Mg2Nb2Zr (space group I4/mmm, No. 139) by PET-OMAD-S (machine-learned potential) → formation energy 0.18 eV per atom
MgMn3SeTe3 (space group C2, No. 5) by AM05 → magnetic moment 0.00 μB per atom